First-principles data

crystal & space group & method & result \\
\hline
tetragonal Y$_{2}$MnIr$_{4}$Si$_{3}$ & P-4m2, tetragonal & r2SCAN meta-GGA & DOS(E$_F$) 0.45 per eV per atom \\
Ag2CdP2S6 & C2/c & r²SCAN+rVV10 & mean energy of the filled sulfur 3p states measured from the valence band edge -2.69 eV \\
AlAu$_4$Ag$_4$ & I4/mmm, No. 139 & r2SCAN meta-GGA & imaginary part of the interband dielectric function at 0.5 eV 104; imaginary part of the interband dielectric function at 0.75 eV 49; imaginary part of the interband dielectric function at 1 eV 22; imaginary part of the interband dielectric function at 1.25 eV 13; imaginary part of the interband dielectric function at 1.5 eV 9.1; imaginary part of the interband dielectric function at 2 eV 4.4 \\
Cu$_6$OF$_{11}$ & P1, No. 1 & HSE06 hybrid DFT & computed VBM–CBM gap 1.88 eV \\